Calculated properties

formula	symmetry	functional	tuned short-range exact-exchange mixing parameter [%]	position variance ⟨r²⟩ − ⟨r⟩² of the tuning Wannier function [Å²]
cubic caesium antimonide	Fm-3m	an optimally tuned hybrid (PBE-based)	27.0	6.05